First-principles data

Task: estimate the optB88-vdW//rev-vdW-DF2 result for CH2CHCHCH2* + O* → CH2CHCHCH* + OH* on Ir(100) (remark: not checked against measurements).
Answer: surface reaction energy ΔE, each adsorbate in its own cell -0.24 eV

Q: What does r2SCAN+rVV10//rev-vdW-DF2 give for the reaction Hf(N(CH3)2)2Cp(NH)* + H* → Hf(N(CH3)2)Cp(NH)* + HN(CH3)2* on Hf/N-terminated HfN(100) (remark: this method puts whole depositions too far uphill)?
A: The surface reaction energy ΔE, each adsorbate in its own cell is 0.65 eV.

Task: estimate the r2SCAN on r2SCAN+rVV10 geometries result for the reaction Al-O + NH3 → Al-NH2 + H-O of one molecule with one Al-O bond in LaAlO3 in the amorphous state (one typical bond, r(Al–O) = 1.76 Å, CN(attacked Al) = 4 O, CN(leaving O) = 2 Al + 1 La, θ at O = 120°, 134° relative to the bond) (remark: the same calculation in r2SCAN+rVV10 missed its lab check on reaction energies; a learned potential made the glass; other bonds change too; the search is unsure in glasses with a metal; the attacked bond doesn't fully break).
Answer: net reaction energy E_rxn (reference: molecule in vacuum and empty glass matrix, negative values favorable) 1.55 eV

Task: estimate the rev-vdW-DF2 result for the reaction Al(iPr-amd)(CH3)2* → Al(CH3)2* + iPr-amd* on Co(0001) (iPr-amd: N,N'-diisopropylacetamidinate) (remark: this method puts whole depositions too far uphill).
Answer: surface reaction energy ΔE, each adsorbate in its own cell -0.13 eV